Crystal & Symmetry & Theory & Enthalpy of formation [eV atom⁻¹] \\
\hline
Ti-Ag-In compound Ti$_{6}$AgIn$_{5}$ & Cmmm, no. 65 & r2SCAN & -0.24 \\